Simulation summary

With r2SCAN, we obtain for Zn in an interstitial position in trigonal VMoC [P3m1] (remark: with one C atom pushed out of its site) a voltage for inserting one zinc atom of -2.11 V and a lattice volume expansion due to a single zinc interstitial of 12.5 Å³.